DFT results

SrPb3Br8 [R-3m]; r2SCAN+rVV10; exfoliation energy: 10.6 meV/Å^2; exfoliation energy: 62 meV atom⁻¹; single-layer ionization energy (IE): 7.26 eV
Cu2TaSe4 [P-42m]; r2SCAN+rVV10; exfoliation energy: 19.0 meV/Å^2; exfoliation energy: 88 meV atom⁻¹; monolayer density of states at the Fermi level: 0.47 per eV per atom; monolayer WF: 5.75 eV
AuSbS2 [P-1]; r2SCAN+rVV10; exfoliation energy: 20.2 meV/Å^2; exfoliation energy: 120 meV atom⁻¹; single-layer ionization energy (IE): 5.34 eV; E_vac − E_CBM (monolayer): 3.11 eV
tin monosulfide [Pnma]; r2SCAN+rVV10; exfoliation energy: 31.2 meV/Å^2; exfoliation energy: 137 meV atom⁻¹; single-layer ionization energy (IE): 4.95 eV
Ba6Pd2Au [C2/m]; r2SCAN+rVV10; exfoliation energy: 32.1 meV/Å^2; exfoliation energy: 199 meV atom⁻¹; monolayer density of states at the Fermi level: 0.86 per eV per atom; monolayer WF: 2.55 eV; net moment μ_net of the free-standing layer: 0.78 μB per formula unit
InGaS3 [C2/m]; r2SCAN+rVV10; exfoliation energy: 18.1 meV/Å^2; exfoliation energy: 42 meV atom⁻¹; single-layer ionization energy (IE): 7.06 eV; E_vac − E_CBM (monolayer): 4.93 eV
C2H8NNaO6P2 [P-1]; r2SCAN+rVV10; exfoliation energy: 33.8 meV/Å^2; exfoliation energy: 36 meV atom⁻¹; exfoliation energy without layer relaxation: 41.5 meV/Å^2; single-layer ionization energy (IE): 6.16 eV; E_vac − E_CBM (monolayer): 0.53 eV
YB [R-3m]; r2SCAN+rVV10; exfoliation energy: 127.7 meV/Å^2; exfoliation energy: 308 meV atom⁻¹; monolayer density of states at the Fermi level: 0.78 per eV per atom; monolayer WF: 3.86 eV; monolayer thickness t (top to bottom atomic plane): 3.78 Å